Computed values

formula & symmetry & case & method & remark & result \\
\hline
Al1 Bi1 In1 P1 & R3m & -3% (0001) biaxial strain & PBE & doubtful & electronic density of states near the Fermi level (within about 0.2 eV) 0.041 states/eV per atom \\
Si4 Ti1 V2 Zr1 & Pmm2 & - & r²SCAN & - & electronic density of states near the Fermi level (within about 0.2 eV) 0.513 states/eV per atom \\
HfVSi & F-43m & - & PBEsol & - & electronic density of states near the Fermi level (within about 0.2 eV) 1.266 states/eV per atom; average Fermi velocity 2.833 10⁵ m/s; spin polarisation near the Fermi level 13.03 %; max. atomic spin moment m$_s$ 2.124 μ_B \\
Al2 Cu1 Ta1 & I4/mmm & - & WC & - & electronic density of states near the Fermi level (within about 0.2 eV) 1.122 states/eV per atom; average Fermi velocity 2.703 10⁵ m/s \\
TaSi2C3 & P3m1 & - & LDA & - & electronic density of states near the Fermi level (within about 0.2 eV) 0.338 states/eV per atom \\
PrMnO2S & P4/mmm & - & PBE & doubtful & electronic density of states near the Fermi level (within about 0.2 eV) 1.990 states/eV per atom \\
MgAlB2C2 & Pmm2 & - & revTPSS & - & electronic density of states near the Fermi level (within about 0.2 eV) 0.185 states/eV per atom \\
Hf1 Si2 Zr1 & Pmc2$_1$ & - & PW91 & - & electronic density of states near the Fermi level (within about 0.2 eV) 0.243 states/eV per atom \\
B2 Co1 Fe1 & Pmn2$_1$ & -1.5% (010) biaxial strain & PBE & - & electronic density of states near the Fermi level (within about 0.2 eV) 0.569 states/eV per atom; spin polarisation near the Fermi level -64.46 %; max. atomic spin moment m$_s$ 1.272 μ_B; E(ε) − E(0) 4.675 meV per atom; mean in-plane stress σ$_∥$ (positive = tensile) -6.605 GPa \\
Co3 Ge2 Si1 Ti3 & P$\bar{6}$2m & - & PBE & doubtful: the average over energy may be far from the value at the Fermi level itself, and can even change the other way & electronic density of states near the Fermi level (within about 0.2 eV) 0.842 states/eV per atom \\
LaRu2P2 & I4/mmm & - & PBEsol & - & electronic density of states near the Fermi level (within about 0.2 eV) 0.489 states/eV per atom; orientationally averaged unscreened plasma frequency 4.489 eV; Drude ħω_p (ab-plane component) 3.737 eV; c-axis unscreened plasma energy 5.702 eV; product of resistivity and electron mean free path, averaged over directions 13.43 10⁻¹⁶ Ω m²; basal-plane ρλ 19.54 10⁻¹⁶ Ω m² \\
Ga1 In2 Sb4 Y1 & Pmm2 & - & optB86b-vdW & - & electronic density of states near the Fermi level (within about 0.2 eV) 0.480 states/eV per atom \\
body-centered cubic niobium metal & - & - & PBE+SOC & - & electronic density of states near the Fermi level (within about 0.2 eV) 1.472 states/eV per atom; average Fermi velocity 5.717 10⁵ m/s \\
Ir1 Si4 Ti3 & Pm & -1% (001) biaxial strain & PBE & - & electronic density of states near the Fermi level (within about 0.2 eV) 0.571 states/eV per atom; E(ε) − E(0) 2.139 meV per atom; mean in-plane stress σ$_∥$ (positive = tensile) -2.276 GPa \\
CuInTe2 & C2/m & +1% biaxial strain in the (100) plane & RPBE & - & electronic density of states near the Fermi level (within about 0.2 eV) 0.659 states/eV per atom; average Fermi velocity 5.561 10⁵ m/s \\
Ca1 Pb2 & P6$_3$/mmc & -3% (0001) biaxial strain & r2SCAN+SOC & - & electronic density of states near the Fermi level (within about 0.2 eV) 0.359 states/eV per atom; E(ε) − E(0) 14.03 meV per atom; mean in-plane stress σ$_∥$ (positive = tensile) -1.189 GPa \\